First-principles data

Q: What does TASK on r2SCAN geometries give for B-doped SiGe (F-43m, 2.2×10²⁰ cm⁻³, 0.926% of Ge sites substituted) (ordered alloy, periodic dopants in charge state q = 0, undoped lattice parameters from r2SCAN, w/o SOC) (remark: not checked against measurements)?
A: The hole Fermi energy measured down from the top of the valence band is 0.151 eV and the conduction band minimum relative to the Fermi level is 1.246 eV.